First-principles data

Calculations on Pb on the In site in Au2Zn2In (space group No. 139) (on 1 of 5 sublattice sites) with WC yield an electronic density of states near the Fermi level (within about 0.4 eV) of 0.305 states/eV per atom.
With HSE06, we obtain for YTi6Sn4 (space group No. 166) a calculated energy band gap of 0.00 eV.
Calculations on AuIn8Bi2 (space group No. 12) with PBEsol yield a lattice parameter a of 17.76 Å, a b of 4.844 Å, a lattice parameter c of 7.202 Å, a density of 8.466 g/cm3, a mean nearest-neighbour (NN) spacing of 2.940 Å and a lattice angle β of the conventional cell of 103.9 °.
Calculations on a neutral Ge vacancy defect (next to 4 Sn) in Sn2GeSi (space group No. 8) (24-atom supercell) with r2SCAN yield an average displacement of first-nearest-neighbor atoms away from the defect site of -0.262 Å and a max. displacement of host atoms of 0.550 Å.
With vdW-DF-cx, we obtain for a (11-20)-oriented surface of LaMnSbO6 (space group No. 149) (slab thickness = 7.7 Å) a largest local spin magnetic moment μ_spin of 2.577 μB.
Calculations on V substituting for Ag in AgAlO2 (space group P63/mmc) (1 in 8) with r2SCAN+rVV10 yield a substitution energy E_sub of 0.15 eV.
With HSE06, we obtain for P on the C site (site 2 of 4) in SnSi7C8 (space group No. 42) (P doping level: 12.5%) a calculated maximum gap around the Fermi energy of 1.483 eV and a calculated occupied-unoccupied gap of 0.000 eV.
Calculations on Mn substituting for Ru in RuIr2Cu2Al4 (space group C2) (1 in 4) with HISS yield an electronic density of states near the Fermi level (within about 0.4 eV) of 0.363 states/eV per atom, a DOS spin polarization near EF of -5.70 %, a total magnetization of the cell of 6.862 μB and a largest local spin magnetic moment μ_spin of 3.834 μB.
Calculations on Ag substituting for Au in AuAl (space group Pnma) (6.25% Ag) with r2SCAN (remark: doubtful: the cells may differ in a second way, such as a distortion that only some of them made, so their differences needn't come from the stated change) yield a lattice parameter a of 6.356 Å, a b of 3.416 Å, a lattice parameter c of 6.331 Å, a doped-site bond distance d_avg, averaged over the 10 nearest neighbours of 2.841 Å and a relative change in volume per atom of -0.434 %.
Calculations on Ca3YPt4 (space group I4/mmm) with optB88-vdW yield an electronic density of states near the Fermi level (within about 0.4 eV) of 0.302 states/eV per atom.
With vdW-DF-cx, we obtain for Cd on the Al site in Sc2RuAl3 (space group No. 194) (Cd doping level: 16.7%) (remark: doubtful: the average over energy may be far from the value at the Fermi level itself, and can even change the other way) an electronic density of states near the Fermi level (within about 0.4 eV) of 0.667 states/eV per atom.
Calculations on a neutral Al vacancy (site 2 of 4) in Ga2Al2N3As (space group P1) (32-atom cell) with r2SCAN+SOC yield an electronic density of states near the Fermi level (within about 0.4 eV) of 0.049 states/eV per atom.
With r2SCAN, we obtain for Cu on the Li site (13-fold site) in Li2Sb (space group No. 159) (on 1 of 36 sublattice sites) (remark: doubtful) a substitution energy E_sub of 1.63 eV.
With SCAN+rVV10, we obtain for a (11-20)-oriented surface of Ni3Au2CuSn6 (space group No. 162) (slab thickness = 10.6 Å) a calculated energy band gap of 0.00 eV.
Calculations on Ca2Pb4Te2Se3S (space group No. 47) with r2SCAN (remark: doubtful) yield a hole effective mass (harmonic mean over directions) of 0.168 mₑ.
Calculations on Ta5Pd (space group Cmmm) with PBEsol yield an average volume per atom of 17.1 Å^3/atom.
With r2SCAN, we obtain for MoNi2Si2 (space group P4/mbm) a formation energy from the elements of -0.43 eV per atom.
With PBEsol+DMFT, we obtain for FeRuZn6 (space group No. 63) (remark: not the ground state) a largest lasting magnetic moment of any d shell in the paramagnetic regime of 1.776 μB and a maximum instantaneous local moment of a d shell of 2.110 μB.
Calculations on CrSi2-type NbGe2 with PBEsol yield an elastic modulus C33 of 406.1 GPa, an elastic modulus C44 of 110.4 GPa, a Voigt-Reuss-Hill Poisson ratio ν_VRH of 0.203, a speed of sound (longitudinal, polycrystalline) of 6.168 km s⁻¹, an isotropic aggregate VS of 3.765 km s⁻¹ and a θD from elastic constants of 492.6 K.
Calculations on MgHgTe2 (space group P3m1) with PBEsol yield a frequency of the lowest Γ-point optical mode (negative values denote imaginary frequencies) of 25.84 1/cm.
Calculations on a 2D form of Ga4Se3S (space group No. 12) (3 monolayers) with r2SCAN-L (remark: doubtful) yield an ionization energy of 5.46 eV.
Calculations on a (100)-oriented surface of Ag2GaBO4 (space group No. 82) (slab thickness = 12.1 Å) with r2SCAN yield an E_vac − E_CBM of 4.62 eV.
With PET-OMat-S (machine-learned potential), we obtain for a (010)-oriented surface of La2CoMnO6 (space group No. 14) (slab thickness = 10.8 Å) a surface formation energy of 1.00 J/m².
Calculations on Ni on a lattice site (site 1 of 2) in Mn (space group No. 194) (Ni doping level: 16.7%) with LDA (remark: doubtful: the average over energy may be far from the value at the Fermi level itself, and can even change the other way) yield an electronic density of states near the Fermi level (within about 0.4 eV) of 1.425 states/eV per atom.
Calculations on Tl on the In site in LaInPo2 (space group No. 38) (on 1 of 6 sublattice sites) with r2SCAN yield a lattice parameter a of 4.798 Å, a b of 4.561 Å, a lattice parameter c of 12.40 Å, a doped-site bond distance d_avg, averaged over the 7 nearest neighbours of 3.324 Å and a relative change in volume per atom of 0.408 %.
Calculations on a (001)-oriented surface of Mg4CuGa (space group No. 15) (slab thickness = 4.8 Å) with r2SCAN yield a mean nearest-neighbour (NN) spacing of 2.597 Å, a vertical distance between the film's topmost and bottommost nuclei of 3.897 Å and a shortest interatomic distance of 2.414 Å.
Calculations on In substituting for Mo (site 3 of 3) in a sheet of TaMo3ReS10 (1 in 6) with PBEsol yield a workfunction of 5.23 eV.
Calculations on W3PN2 (space group No. 155) with PBEsol yield a density of 14.38 g/cm3, a mean nearest-neighbour (NN) spacing of 2.184 Å, a lattice parameter a of 5.219 Å, a lattice parameter c of 8.966 Å, an average distance d_avg from N to the 6 nearest atoms of 2.271 Å and an average distance d_avg from P to the 6 nearest atoms of 2.342 Å.
Calculations on BaPt2GeBi (space group P21/m) with SCAN+rVV10 yield an electronic density of states near the Fermi level (within about 0.2 eV) of 0.357 states/eV per atom.
Calculations on K on the La site in Mg2LaAg (space group No. 216) (on 1 of 8 sublattice sites) with r2SCAN+D3(BJ) yield an electronic density of states near the Fermi level (within about 0.4 eV) of 0.600 states/eV per atom.
With HSE06, we obtain for a (001)-oriented surface of Sc5Co2 (space group No. 15) (slab thickness = 15.8 Å) a workfunction of 3.27 eV.
Calculations on TiIrP (space group No. 189) with PBEsol yield a frequency of the lowest Γ-point optical mode (negative values denote imaginary frequencies) of 69.72 1/cm.